Computed values

Formula & System & Method & Remark & Result \\
\hline
InGaZnO$_4$ (amorphous, low density, 5.24 g/cm³) & O atom (bonded to 2 In and 1 Ga; 3.12 Å from the defect) at an O vacancy (charge 0; the missing O was bonded to 1 Ga and 2 Zn; nearest metals Zn at 1.4 Å, Zn at 1.6 Å, Ga at 1.6 Å, Zn at 3.5 Å and Ga at 3.6 Å) & LAK on r²SCAN geometries & such values missed their lab check; a learned potential made the glass & ¹⁷O QCC (C_Q) 4.19 MHz \\
amorphous SiO2 with 4.1 OH per nm² & reaction O-H* + Ru(acac)2(CO)2 → O-Ru(acac)(CO)2* + Hacac (Ru(acac)2(CO)2 = bis(acetylacetonato)dicarbonylruthenium) at a full inhibitor layer of acetic acid (bound by AcOH + OH* → C2H3O2* + H2O; 3.4 per nm²), 1.45 nm² cell, gas at 10 Pa & transition-state theory on ωB97M-V//r²SCAN+rVV10 & not checked against measurements; crowded by its periodic images; from a constrained structure, not a true saddle; one patch of a glass that a learned potential made; other bonds change too; the slab has a lower form; with estimated vibrations & log₁₀ of the net reaction rate per surface site (s⁻¹) at 150 °C, side reactions ignored -16.9; log₁₀ of the net reaction rate per surface site (s⁻¹) at 250 °C, side reactions ignored -14.5; log₁₀ of the net reaction rate per surface site (s⁻¹) at 350 °C, side reactions ignored -12.8 \\